Simulation summary

beta-silicon nitride, Fe_Si, orientation-averaged, defect charge -2, spin moment 4 μ_B, concentration 1·10²⁰ cm⁻³, neglecting scattering by free electrons and holes by PBEsol (partly with r2SCAN force constants) + T-matrix and Boltzmann transport (remark: the same calculation in r2SCAN missed its lab check on dopants that give free carriers; the defect's scattering is probably a little low; leaves out scattering by the defect's spin or reorientation; may not be converged in the phonon mesh; this method makes the pure crystal's conductivity far too high; sensitive to a small gap between the defect's levels) -> added lattice thermal resistivity Δ(1/κ_L) at 300 K 11 m K/kW